## orthorhombic CoLa2O4 [Cmce, #64]
HSE06 results
calculated band gap: 3.07 eV